At the PBEsol level, pyrochlore V2Lu2O7 (uniaxially strained by +1.2% along [110]) (remark: without LO-TO splitting) shows a top optical phonon of 654 cm-1.
According to PBEsol, Zn3Cd3S2Se4 [P3m1, no. 156] (remark: without LO-TO splitting) has a top optical phonon of 300 cm-1.